According to DFT-LDA, a nanosheet of aluminum chloride oxide (Pmmn) (1 ML) has a conduction band minimum below the vacuum level of 2.15 eV.
At the GGA-PBE level, the (100) face of In3NAs2 (Imm2) (4.0 Å thick layer) (remark: doubtful: it includes the strain energy of another functional's geometry) shows a surface energy σ of 0.37 J/m².
At the r2SCAN+D3(BJ) level, the (0001) face of hcp lanthanum metal (P63/mmc) (12.1 Å thick layer) (remark: doubtful: it includes the strain energy of another functional's geometry) shows a surface energy σ of 0.88 J/m².
At the rev-vdW-DF2 level, Al substituting for Sn in cotunnite-type SnCl2 (Pnma) (12.5% Al) shows a cell length a of 7.866 angstrom, a unit-cell edge length b of 4.191 angstrom, a c lattice constant of 9.475 angstrom, a mean distance between the dopant and its 7 nearest neighbours of 2.794 angstrom and a ΔV/V (per-atom volumes) of 0.510 %.
According to GGA-PBEsol, a phosphorus-for-carbon substitution (site 2 of 3) in Ta3NbC3 (R3m) (1 out of 12) has a density of states within about 0.4 eV of the Fermi energy of 0.380 states/eV per atom.
At the GGA-PBE level, scandium orthotantalate (I41/a) shows a ΔH_f of -3.12 eV atom⁻¹.
According to r2SCAN+D3(BJ), a nanosheet of Sn3S2Se4 (Cm) (1 ML) (remark: doubtful) has a conduction band minimum below the vacuum level of 5.14 eV.
According to rigid-ion Morse (force field), the (001) face of rutile germanium(IV) oxide (4.3 Å thick layer) has a surface energy σ of 2.82 J/m².